DFT results

[DFT (r2SCAN)] cubic Pa2Ru6P (space group #225): average Bader volume per Pa atom = 18.2 Å^3, average Bader volume per Ru atom = 16.4 Å^3, average Bader volume per P atom = 10.9 Å^3
[r²SCAN+U] Sr16Ti8O31 (space group P-1): average Bader volume per Sr atom = 16.5 Å^3, average Bader volume per Ti atom = 7.5 Å^3, average Bader volume per O atom = 14.2 Å^3
[r²SCAN+rVV10] monoclinic La3SnO (space group #12): average Bader volume per La atom = 29.1 Å^3, average Bader volume per Sn atom = 44.5 Å^3, average Bader volume per O atom = 13.7 Å^3
[r²SCAN+U+rVV10] monoclinic GaTiSnCl6 (space group #5): average Bader volume per Ga atom = 25.1 Å^3, average Bader volume per Ti atom = 9.7 Å^3, average Bader volume per Sn atom = 23.6 Å^3, average Bader volume per Cl atom = 30.7 Å^3
[r²SCAN+rVV10] monoclinic C14H9BrN2O2 (space group #4): average Bader volume per C atom = 10.0 Å^3, average Bader volume per H atom = 6.0 Å^3, average Bader volume per O atom = 15.6 Å^3, average Bader volume per N atom = 15.2 Å^3, average Bader volume per Br atom = 34.8 Å^3
[DFT (r2SCAN)] hexagonal Ba3OsN3 (space group #176): average Bader volume per Ba atom = 28.9 Å^3, average Bader volume per Os atom = 21.9 Å^3, average Bader volume per N atom = 16.9 Å^3
[r²SCAN+U] MgIn2VF6 (space group Fm-3m): average Bader volume per Mg atom = 4.5 Å^3, average Bader volume per In atom = 23.0 Å^3, average Bader volume per V atom = 10.2 Å^3, average Bader volume per F atom = 13.3 Å^3
[DFT (r2SCAN)] orthorhombic TaVNi (space group #74): average Bader volume per Ta atom = 16.2 Å^3, average Bader volume per V atom = 11.2 Å^3, average Bader volume per Ni atom = 13.9 Å^3
[r²SCAN+rVV10] Ba2MnS3 (space group Pnma): average Bader volume per Ba atom = 26.5 Å^3, average Bader volume per Mn atom = 13.6 Å^3, average Bader volume per S atom = 31.5 Å^3
[DFT (r2SCAN)] tetragonal MnPd9Sn2 (space group #123): average Bader volume per Mn atom = 11.1 Å^3, average Bader volume per Pd atom = 16.2 Å^3, average Bader volume per Sn atom = 15.4 Å^3
[DFT (r2SCAN)] Y5AgGa2 (space group I4/mcm): average Bader volume per Y atom = 20.4 Å^3, average Bader volume per Ag atom = 43.3 Å^3, average Bader volume per Ga atom = 32.5 Å^3
[DFT (r2SCAN)] monoclinic Sr2VN3 (space group #15): average Bader volume per Sr atom = 17.7 Å^3, average Bader volume per V atom = 7.9 Å^3, average Bader volume per N atom = 17.7 Å^3